1. dangling-bond center As2O≡In• near the interface between Al$_{2}$O$_{3}$ and an In-terminated InAs(001) substrate, 0.5 Å from interface 2 on the InAs side, bottom cation-terminated InAs(001) surface in contact with Al$_{2}$O$_{3}$: HISS (remark: one site in one model; shallow levels aren't counted; a nearby site is lower; a lower state of another sort isn't counted) charge state stable throughout the band gap of InAs 1 e